formula; space group; system; functional; remark; ¹³C isotropic hyperfine parameter a_iso [MHz]; ¹³C anisotropic hyperfine parameter b (A∥ = a + 2b) [MHz]; Voronoi spin population of the atom [electrons]
C (carbon); Fd-3m; aluminum–vacancy pair, charge -2, spin 1/2, about C2h symmetry, nucleus: C with 4 C at 1.53 to 1.55 Å, 2.44 Å from the atom with the most spin, mean of 4 alike; PBEsol on HSE06 geometries; not a gapped ground state in this method; 7.16; 1.62; 0.011
4H-silicon carbide; P63mc; nitrogen on the carbon site next to beryllium on the silicon site, 4H polytype, charge 0, spin 1/2, on the hexagonal site of C and the hexagonal site of Si, about Cs symmetry, nucleus: C with 1 Be at 1.81 Å and 3 Si at 1.85 to 1.87 Å, 3.17 Å from the atom with the most spin, mean of 2 alike; DD-PBE0 on HSE06 geometries; -; 12.0; 6.99; 0.064